DFT results

MgZn2Te3 (C222_1), (110) surface, film 11.8 angstroms in thickness by HISS => E_vac − E_CBM 3.28 eV
Ni7PdAu6Al2 (C2) by GGA-PBEsol => heat of formation -0.18 eV atom⁻¹
Ba2Pt4InSn (P-3m1), (10-10) surface, film 4.0 angstroms in thickness by HSE12 => E_vac − E_F 2.49 eV
CaTiO3 (Imma), neutral Ti vacancy, 40-atom cell by r²SCAN (remark: doubtful: the moment doesn't fit the electron count, so bands are partly filled on this k-mesh) => calculated widest DOS gap near the Fermi level E_F 1.800 eV, calculated occupied-unoccupied gap 0.000 eV [lab value: undoped CaTiO3 (Pnma): band gap = 3.4 eV]
Na3CoO2 (P4_2/mnm), (100) surface, film 13.9 angstroms in thickness by r2SCAN+rVV10 => E_vac − E_CBM 1.61 eV
CdHgZn2Te4 (Amm2), neutral vacant Cd site, 32-atom supercell, elemental reference states by r2SCAN+rVV10 => formation energy 2.48 eV
Ta5CdS12 (P3), two solute atoms far from each other by r²SCAN (remark: doubtful: it includes the strain energy of another functional's geometry) => pair interaction energy E_int (negative values indicate attraction) -1.171 eV
ScVAu4 (P4/mmm), neutral Au on the Sc site, 24-atom supercell, elemental reference states by PET-OMat-S (machine-learned potential) => formation energy 2.60 eV
Zr3TiS8 (R-3m), sheet, 2 layers by HSE06+D3 => calculated energy gap 1.43 eV
InGaTe2 (P3m1), two-dimensional crystal, 1 layer thick by HSE06+D3 (remark: doubtful) => ionization energy 5.75 eV
Ga6AlN7 (Cm), neutral N vacancy (site 5 of 7), 28-atom cell by r²SCAN => calculated widest DOS gap near the Fermi level E_F 2.260 eV, calculated occupied-unoccupied gap 0.000 eV
Mg3Ag7Ga2 (I4/mmm), neutral vacant Mg site (12-fold site), 24-atom supercell, elemental reference states by BLYP (remark: doubtful: it includes the strain energy of another functional's geometry) => formation energy 1.09 eV